Simulation summary

[DFT (r2SCAN)] Zr₂InGe (P4/mmm): R at 589 nm = 62.03 %, refractive index n (λ = 589 nm) = 2.894, extinction coefficient k at 589 nm = 3.915, refractive index n (λ = 193 nm) = 1.415, extinction coefficient k at 193 nm = 2.702
[DFT (r2SCAN)] spinel TiS₂: R at 589 nm = 44.25 %, refractive index n (λ = 589 nm) = 2.486, extinction coefficient k at 589 nm = 2.384, refractive index n (λ = 193 nm) = 0.971, extinction coefficient k at 193 nm = 1.779 [experimental value: TiS2 (P-3m1): refractive index = 3.79 (at 589 nm, only one index listed)]
[LAK] Pb7Si2C3 (P3m1): R at 589 nm = 54.08 %, refractive index n (λ = 589 nm) = 2.219, extinction coefficient k at 589 nm = 2.994, refractive index n (λ = 193 nm) = 1.283, extinction coefficient k at 193 nm = 1.717
[DFT-PBEsol] FeTlO₃ (R3̄) (remark: doubtful: it relaxed to a cell whose proportions differ from the given one's by over 8%): R at 589 nm = 35.24 %, refractive index n (λ = 589 nm) = 2.576, extinction coefficient k at 589 nm = 1.768, refractive index n (λ = 193 nm) = 1.491, extinction coefficient k at 193 nm = 1.538
[DFT (r2SCAN)] FeCo4Zn5 (P4/mmm): R at 589 nm = 58.51 %, refractive index n (λ = 589 nm) = 2.252, extinction coefficient k at 589 nm = 3.337, refractive index n (λ = 193 nm) = 1.284, extinction coefficient k at 193 nm = 2.194
[DFT-PBEsol] Zr₄TiIn₅ (P4/mmm): R at 589 nm = 48.23 %, refractive index n (λ = 589 nm) = 3.151, extinction coefficient k at 589 nm = 2.667, refractive index n (λ = 193 nm) = 0.928, extinction coefficient k at 193 nm = 2.793
[DFT (r2SCAN)] Hg₃GeS₂Se₂ (Cmmm): R at 589 nm = 40.73 %, refractive index n (λ = 589 nm) = 3.416, refractive index n (λ = 193 nm) = 1.040, extinction coefficient k at 193 nm = 1.693
[AM05] InSc₂CSn (P4/mmm): R at 589 nm = 55.54 %, refractive index n (λ = 589 nm) = 3.414, extinction coefficient k at 589 nm = 3.352, refractive index n (λ = 193 nm) = 1.213, extinction coefficient k at 193 nm = 2.034